DFT results

With r2SCAN+rVV10, we obtain for a short-circuited W(110)/Hf<sub>0.5</sub>Zr<sub>0.5</sub>O<sub>2</sub>(001)/W(110) capacitor with a polar Pca2_1 film (8 cation planes thick, ordered alloy, bcc W strained to fit the film, abrupt single-domain model, polarization counted from cubic fluorite, with 1/2 O removed and 1/2 N added for each outermost cation at its top interface, polarized toward the top interface, planes counted from the interface that the polarization points away from) (remark: not checked against measurements) a N(E<sub>F</sub>) in cation plane 7 of 0.0094 per eV per cation and a N(E<sub>F</sub>) in cation plane 8 of 0.15 per eV per cation. With r2SCAN+rVV10, we obtain for a short-circuited Ir(110)/Hf<sub>0.5</sub>Zr<sub>0.5</sub>O<sub>2</sub>(001)/Ir(110) capacitor with a polar Pca2_1 film (8 cation planes thick, ordered alloy, fcc Ir strained to fit the film, abrupt single-domain model, polarization counted from cubic fluorite, polarized from bottom to top, with one O moved from the film's outermost layer into the electrode at the top interface, one per 79 Å², neutral cell, planes counted from the interface that the polarization points away from) (remark: not checked against measurements; an electrode reconstructed; the defect is spread over several sites) a N(E<sub>F</sub>) in cation plane 7 of 0.0042 per eV per cation and a N(E<sub>F</sub>) in cation plane 8 of 0.084 per eV per cation. With r2SCAN+rVV10, we obtain for an MFM capacitor at V = 0 (film: Pca21 HfO<sub>2</sub> (001), both electrodes: NbN (111) with N termination) (8 cation layers thick, rock-salt NbN strained to match the film, abrupt interfaces, single domain, polarization referenced to cubic fluorite, layers numbered from the interface the polarization points away from) (remark: not checked against measurements; an electrode reconstructed) a N(E<sub>F</sub>) in cation plane 7 of 0.00070 per eV per cation and a N(E<sub>F</sub>) in cation plane 8 of 0.014 per eV per cation. Calculations on (0001)-oriented wurtzite AlN between shorted (111)-oriented platinum electrodes (12 cation layers, mismatch taken up by straining the fcc Pt, abrupt interfaces, no domain walls, layers counted from the electrode the polarization points away from) with r2SCAN+rVV10 (remark: not checked against measurements; an electrode reconstructed) yield a N(E<sub>F</sub>) in cation plane 7 of 2.8e-06 per eV per cation, a N(E<sub>F</sub>) in cation plane 8 of 1.5e-05 per eV per cation, a N(E<sub>F</sub>) in cation plane 9 of 8.3e-05 per eV per cation, a N(E<sub>F</sub>) in cation plane 10 of 0.00049 per eV per cation, a N(E<sub>F</sub>) in cation plane 11 of 0.0046 per eV per cation and a N(E<sub>F</sub>) in cation plane 12 of 0.0082 per eV per cation. With r2SCAN+rVV10, we obtain for a shorted capacitor of tetragonal (P4mm) KNbO3 (001) between Ag(001) electrodes (17 cation planes thick, ending in NbO2, fcc Ag strained to fit the film, abrupt single-domain model, polarity named as it started, planes counted from the interface that the polarization points away from) (remark: not checked against measurements; the film lost most of its polarization as it relaxed) a N(E<sub>F</sub>) in cation plane 7 of 0.55 per eV per cation, a N(E<sub>F</sub>) in cation plane 8 of 0.0091 per eV per cation, a N(E<sub>F</sub>) in cation plane 9 of 0.88 per eV per cation, a N(E<sub>F</sub>) in cation plane 10 of 0.013 per eV per cation, a N(E<sub>F</sub>) in cation plane 11 of 0.99 per eV per cation and a N(E<sub>F</sub>) in cation plane 12 of 0.011 per eV per cation. With r2SCAN+rVV10, we obtain for a shorted capacitor of tetragonal (P4mm) PbZr0.5Ti0.5O3 (001) between Pt(001) electrodes (17 cation planes thick, ending in PbO, ordered alloy, fcc Pt strained to fit the film, abrupt single-domain model, planes counted from the interface that the polarization points away from) (remark: not checked against measurements) a N(E<sub>F</sub>) in cation plane 7 of 2e-05 per eV per cation, a N(E<sub>F</sub>) in cation plane 8 of 2.5e-06 per eV per cation, a N(E<sub>F</sub>) in cation plane 9 of 1.4e-06 per eV per cation, a N(E<sub>F</sub>) in cation plane 10 of 1.6e-06 per eV per cation, a N(E<sub>F</sub>) in cation plane 11 of 3.4e-06 per eV per cation and a N(E<sub>F</sub>) in cation plane 12 of 2.9e-05 per eV per cation. With r2SCAN+rVV10, we obtain for a shorted Al<sub>0.75</sub>Sc<sub>0.25</sub>N thin-film capacitor (wurtzite structure, (0001) orientation) with TiB<sub>2</sub>(0001) electrodes terminated by boron (8 cation planes thick, ordered alloy with zigzag chains of the rarer cation, AlB2-type TiB2 strained to fit the film, abrupt single-domain model, planes counted from the interface that the polarization points away from) (remark: not checked against measurements; the electrode is strained by up to 6.8%) a N(E<sub>F</sub>) in cation plane 7 of 0.0017 per eV per cation and a N(E<sub>F</sub>) in cation plane 8 of 0.014 per eV per cation. Calculations on a short-circuited Al(111)/ZrO<sub>2</sub>(001)/Al(111) capacitor with a polar Pca2_1 film (8 cation planes thick, fcc Al strained to fit the film, abrupt single-domain model, polarization counted from cubic fluorite, planes counted from the interface that the polarization points away from) with r2SCAN+rVV10 (remark: not checked against measurements; the electrode is strained by up to 6.5%) yield a N(E<sub>F</sub>) in cation plane 7 of 0.011 per eV per cation and a N(E<sub>F</sub>) in cation plane 8 of 0.24 per eV per cation. With r2SCAN+rVV10, we obtain for a shorted capacitor of wurtzite AlN (0001) between SrO-ended SrVO3(001) electrodes (8 cation planes thick, cubic perovskite SrVO3 strained to fit the film, single domain, planes counted from the interface that the polarization points away from) (remark: not checked against measurements; an electrode reconstructed; an interface reacted) a N(E<sub>F</sub>) in cation plane 7 of 0.0086 per eV per cation and a N(E<sub>F</sub>) in cation plane 8 of 0.081 per eV per cation. Calculations on a shorted Hf<sub>0.5</sub>Zr<sub>0.5</sub>O<sub>2</sub>-based FeCAP (Pca21 phase, (001) orientation) with CoSi<sub>2</sub>(001) electrodes terminated by silicon (12 cation planes thick, ordered alloy, fluorite-type CoSi2 strained to fit the film, abrupt single-domain model, polarization counted from cubic fluorite, planes counted from the interface that the polarization points away from) with r2SCAN+rVV10 (remark: not checked against measurements; the electrode is strained by up to 5.1%) yield a N(E<sub>F</sub>) in cation plane 7 of 1.4e-07 per eV per cation, a N(E<sub>F</sub>) in cation plane 8 of 1.7e-06 per eV per cation, a N(E<sub>F</sub>) in cation plane 9 of 2.7e-05 per eV per cation, a N(E<sub>F</sub>) in cation plane 10 of 0.00038 per eV per cation, a N(E<sub>F</sub>) in cation plane 11 of 0.0048 per eV per cation and a N(E<sub>F</sub>) in cation plane 12 of 0.14 per eV per cation. Calculations on (0001)-oriented wurtzite Al<sub>0.67</sub>Sc<sub>0.33</sub>N between shorted (111)-oriented platinum electrodes (8 cation planes thick, ordered alloy with zigzag chains of the rarer cation, at -2% biaxial strain, fcc Pt strained to fit the film, abrupt single-domain model, planes counted from the interface that the polarization points away from) with r2SCAN+rVV10 (remark: not checked against measurements) yield a N(E<sub>F</sub>) in cation plane 7 of 0.0064 per eV per cation and a N(E<sub>F</sub>) in cation plane 8 of 0.017 per eV per cation. Calculations on a short-circuited Ti(0001)/wurtzite GaN(0001)/Ti(0001) capacitor (8 cation planes thick, hcp Ti strained to fit the film, single domain, planes counted from the interface that the polarization points away from) with r2SCAN+rVV10 (remark: not checked against measurements; an electrode reconstructed; an interface reacted) yield a N(E<sub>F</sub>) in cation plane 7 of 0.026 per eV per cation and a N(E<sub>F</sub>) in cation plane 8 of 0.14 per eV per cation.